According to DFT-r2SCAN, RhPd5In2 (Pbam) has a mean Bader charge on rhodium atoms of -0.25 e, a mean Bader charge on palladium atoms of -0.29 e and a mean Bader charge on indium atoms of 0.84 e.
At the DFT-r2SCAN level, Na3CrV2Se6 (C2/m) shows a mean Bader charge on sodium atoms of 0.85 e, a mean Bader charge on chromium atoms of 1.28 e, a mean Bader charge on vanadium atoms of 1.44 e and a mean Bader charge on selenium atoms of -1.12 e.
At the r2SCAN+U level, Cs2USBr5 (I4mm) shows a mean Bader charge on cesium atoms of 0.87 e, a mean Bader charge on uranium atoms of 2.22 e, a mean Bader charge on sulfur atoms of -0.86 e and a mean Bader charge on bromine atoms of -0.62 e.
According to r2SCAN+U+rVV10, Co4(C2O4)(PO4)2·2H2O (P2_1/c) has a mean Bader charge on cobalt atoms of 1.46 e, a mean Bader charge on hydrogen atoms of 0.65 e, a mean Bader charge on carbon atoms of 1.76 e, a mean Bader charge on phosphorus atoms of 3.86 e and a mean Bader charge on oxygen atoms of -1.41 e.
According to DFT-r2SCAN, Sr2AgGa3 (Fmmm) has a mean Bader charge on strontium atoms of 1.38 e, a mean Bader charge on silver atoms of -0.79 e and a mean Bader charge on gallium atoms of -0.66 e.
At the DFT-r2SCAN level, Ti2TaZn2 (I4/mmm) shows a mean Bader charge on titanium atoms of 0.92 e, a mean Bader charge on tantalum atoms of -0.80 e and a mean Bader charge on zinc atoms of -0.52 e.
According to r2SCAN+U, barium nickel fluoride (Cmc2_1) has a mean Bader charge on barium atoms of 1.74 e, a mean Bader charge on nickel atoms of 1.48 e and a mean Bader charge on fluorine atoms of -0.81 e.
According to DFT-r2SCAN, MgAg6Zn12 (R-3m) has a mean Bader charge on magnesium atoms of 1.58 e, a mean Bader charge on silver atoms of -0.38 e and a mean Bader charge on zinc atoms of 0.06 e.